Calculated properties

Task: estimate the PBEsol result for the (11-20) surface of Al2CTe in R3m (3.6 Å film).
Answer: surface formation energy 0.56 J/m2

Task: estimate the PBEsol result for the (0 0 1) facet of scheelite-type calcium selenate (5.8 Å thick layer).
Answer: surface formation energy 0.41 J/m2

Q: What does PBEsol give for beta-Ge3N4 in P63/m?
A: The calculated widest gap in the density of states around E_F is 2.119 eV and the calculated gap between the highest occupied and lowest unoccupied levels is 2.119 eV.

Q: What does PBE+D3(BJ) give for Sb4S4BrI3 in Pm?
A: The lattice parameter a is 8.389 angstrom, the b-axis length is 4.026 angstrom and the cell length c is 10.02 angstrom.